Computed values

harmonic transition-state theory on r2SCAN+rVV10//rev-vdW-DF2 predicts that the reaction CH3CH2CHC* → CH3CHCHC* + H* on Al/Rh-terminated RhAl(110) (remark: the same calculation in rev-vdW-DF2 missed its lab check on barriers) has a lg(k_fwd/s⁻¹) at 200 °C of 5.2, a lg(k_fwd/s⁻¹) at 300 °C of 6.4, a lg(k_fwd/s⁻¹) at 400 °C of 7.4 and a base-10 logarithm of the per-site reverse rate constant in s⁻¹ at 300 °C and unit coverages of 6.5.

harmonic transition-state theory on r2SCAN+rVV10//rev-vdW-DF2 gives the reaction Al(CH3CH(CH2)CH3)2* → Al(CH3CH(CH2)CH3)* + CH3CH(CH2)CH3* on Al-terminated θ-CuAl2(001) (remark: the same calculation in rev-vdW-DF2 missed its lab check on barriers) a lg(k_fwd/s⁻¹) at 200 °C of 11.3, a lg(k_fwd/s⁻¹) at 300 °C of 11.5, a lg(k_fwd/s⁻¹) at 400 °C of 11.6 and a base-10 logarithm of the per-site reverse rate constant in s⁻¹ at 300 °C and unit coverages of 9.6.